First-principles data

1. amorphous InGaZnO4 of low density (5.53 g/cm³), O atom (bonded to 2 In, 1 Ga and 1 Zn; 3.94 Å from the defect) at an O vacancy holding one H (charge -1; as H on metal; the missing O was bonded to 2 In and 1 Ga; nearest metals Ga at 2.0 Å, In at 2.6 Å, In at 2.9 Å, Ga at 2.9 Å and Zn at 3.3 Å): LAK on r²SCAN geometries (remark: such values missed their lab check; a learned potential made the glass; metals trap two of the electrons, and in HSE06 such forms are almost never as stable as charge +1) quadrupole coupling C_Q of ¹⁷O 2.14 MHz